Task: estimate the r²SCAN result for Cu3PtY4 (space group Pmm2, No. 25).
Answer: calculated band gap with SOC 0.00 eV

Q: What does r²SCAN give for Al4Pt3PdSr2 (space group P-4m2, No. 115)?
A: The calculated band gap with SOC is 0.00 eV.

Q: What does r²SCAN give for Cu6SnGe (space group P-6m2)?
A: The calculated band gap with SOC is 0.00 eV.

Task: estimate the r²SCAN result for GaAuSb (space group P-1, No. 2).
Answer: calculated band gap with SOC 0.00 eV

Q: What does r²SCAN give for Sn4Ga5 (space group I4/mmm, No. 139)?
A: The calculated band gap with SOC is 0.00 eV.

Q: What does HSE give for AgSbSeS (space group P4/mmm)?
A: The calculated band gap with SOC is 0.00 eV.

Task: estimate the HSE result for Pd2InO4 (space group I41/a).
Answer: calculated band gap with SOC 0.00 eV

Q: What does HSE give for PtHfSi (space group Pnma, No. 62)?
A: The calculated band gap with SOC is 0.00 eV.

Task: estimate the r²SCAN result for SnPd3Mg (space group C2/c, No. 15).
Answer: calculated band gap with SOC 0.00 eV

Q: What does r²SCAN give for Ag2IrY3 (space group P-3m1, No. 164)?
A: The calculated band gap with SOC is 0.00 eV.

Q: What does r²SCAN give for Ta2BAs (space group P63/mmc)?
A: The calculated band gap with SOC is 0.00 eV.

Q: What does HSE give for HfTe3 (space group Cmcm)?
A: The calculated band gap with SOC is 0.00 eV.

Q: What does HSE give for SbAs2P (space group Pm, No. 6)?
A: The calculated band gap with SOC is 0.00 eV.

Q: What does r2SCAN+rVV10 give for PtNb2S6 (space group C2/m, No. 12)?
A: The calculated band gap with SOC is 0.00 eV.

Q: What does HSE give for Hf3InN2 (space group P63/mmc, No. 194)?
A: The calculated band gap with SOC is 0.00 eV.

Q: What does r²SCAN give for Au5AgNb4 (space group P4/mmm, No. 123)?
A: The calculated band gap with SOC is 0.00 eV.